First-principles data

formula & symmetry & system & functional & remark & isotropic ⁶⁹Ga hyperfine coupling a [MHz] & axial ⁶⁹Ga hyperfine coupling b (A∥ = a + 2b) [MHz] \\
\hline
wurtzite GaN & P6$_{3}$mc & nitrogen self-interstitial, charge +1, spin 1, about Cs symmetry, nucleus: Ga with 4 N at 1.90 to 1.96 Å, 1.96 Å from the atom with the most spin & r2SCAN on HSE06 geometries & the isotropic part lacks core polarization; in a test radical the isotropic part was over 25% off the all-electron value & 60.3 & 11.6 \\
beta-Ga2O3 & C2/m & N on O's site next to N on O's site, charge +1, spin 1/2, on the O site with 3 Ga at a mean 1.87 Å and the O site with 3 Ga at a mean 1.87 Å, about C2h symmetry, nucleus: Ga with 6 O at 1.91 to 2.12 Å, 4.35 Å from the atom with the most spin, mean of 4 alike & DFT-HSE06 & this charge is never the stable one; the isotropic part lacks core polarization & -3.13 & 0.17 \\